Computed values

crystal  symmetry  case  theory  remark  result
Cu5Ag  P4/mmm, no. 123  -  MACE-MPA-0 (machine-learned potential)  -  compression modulus 120 GPa
Ga2CuAsTe2(100) slab  I-4m2, no. 119  slab thickness = 4.2 Å  hybrid DFT (HSE06)  -  CBM depth below vacuum 3.57 eV
Al3PAs2  I-4m2  (100) surface, 4.0 Å film  DFT (PBEsol)  -  computed direct gap Eg,dir 2.059 eV
RhZrAs(110) slab  F-43m, no. 216  slab thickness = 10.7 Å  DFT (PBEsol)  -  surface energy 1.90 J m⁻²
double perovskite TaAlSr2O6  -  substitutional copper impurity at the tantalum site (CuTa), with 14.3% copper  DFT (PBEsol)  -  computed maximum bandgap in the neighbourhood of the Fermi energy 3.384 eV; computed energy gap between occupied and unoccupied states 0.288 eV
Co3NiSi2  Pmn21  -  DFT (PBEsol)  -  density of states within about 0.4 eV of the Fermi energy 0.815 states/eV per atom; DOS spin polarization near EF -17.11 %; maximum local spin moment 0.516 μ_B
In3Rh2La3  P-62m, no. 189  -  WC  doubtful: it includes the strain energy of another functional's geometry  formation energy -0.63 eV/atom
Ir2TaZr  P4/mmm, no. 123  substitutional cobalt impurity at the iridium site (CoIr), site fraction 1/16  DFT (PBEsol)  -  substitutional energy 1.01 eV
Pd4Au3Sn2  C2/m  (010) surface, 4.1 Å film  HISS  doubtful: it includes the strain energy of another functional's geometry  surface energy 1.14 J m⁻²
Rb2Se5  C2/m, no. 12  -  hybrid DFT (HSE06)  -  average electron effective mass 0.73 m_0
AlCu6Mg  P-6m2, no. 187  -  WC  -  density of states within about 0.4 eV of the Fermi energy 0.292 states/eV per atom
CaLa2Te3  P-3m1  (10-10) surface, 7.8 Å film  r2SCAN+SOC  -  WF 3.12 eV
Rh8Co  I4/mmm  (110) surface, 11.3 Å film  PBEsol+DMFT  not the ground state  maximum long-time d-shell magnetic moment in the paramagnetic phase 1.011 μ_B; maximum short-time (τ = 0) d-shell moment 1.760 μ_B; mass enhancement m*/m 1.513
B19 TiPd  Pmma  Hf substituting for Ti, 1 in 16  SG4  doubtful: it includes the strain energy of another functional's geometry  substitutional energy -0.15 eV
Mn3Co2O8  C2/m, no. 12  neutral manganese vacancy (VMn) (site 1 of 2), 26-site supercell, all Δμ = 0 relative to the elemental phases  r2SCAN+rVV10  doubtful: it includes the strain energy of another functional's geometry  energy of formation 5.88 eV
Pt14VTa  P4/mmm, no. 123  neutral antisite vanadium on the platinum sublattice (site 1 of 5), 32-site supercell  DFT (r2SCAN)  doubtful: the cells may be in different spin or electronic states, so their differences needn't come from the stated change  net spin magnetization integrated over the cell 3.779 μ_B
K3OBr(100) slab  P4/mbm, no. 127  slab thickness = 7.3 Å  r2SCAN+D3(BJ)-ATM  -  ionisation energy 2.00 eV
theta-Ga2Cu(001) slab  P4/mmm, no. 123  slab thickness = 5.8 Å  hybrid DFT (HSE06)  -  computed E_gap 0.00 eV
PbAt2  P6_3mc, no. 186  2D form, layer count 1  SCAN  -  ionisation energy 6.12 eV
InTl3Sc4Se8  R-3m, no. 166  -  DFT (PBEsol)  -  single-crystal elastic constant C44 32.76 GPa; Γ-point frequency of the computational cell's topmost phonon branch 265.7 1/cm; mixing energy relative to ScInSe2 and ScTlSe2 in the R-3m structure 0.753 meV per atom; ν (Hill average) 0.256; longitudinal wave velocity of the polycrystalline aggregate 3.689 km s⁻¹; shear sound speed (polycrystalline) 2.113 km s⁻¹
PbSn2Se2Te  P3m1  -  r2SCAN+rVV10  doubtful: it includes the strain energy of another functional's geometry  formation energy -0.46 eV/atom
Hf2TiS4Se2  -  sheet  HSEsol  -  computed maximum bandgap in the neighbourhood of the Fermi energy 1.128 eV; computed energy gap between occupied and unoccupied states 1.128 eV
Sn2ZnY(100) slab  P4/nmm, no. 129  slab thickness = 6.5 Å  hybrid DFT (HSE06)  -  density of states within about 0.2 eV of the Fermi energy 0.494 states/eV per atom
Rb2PuO2Br4  C2/m  -  hybrid DFT (HSE06)  -  computed E_gap 2.09 eV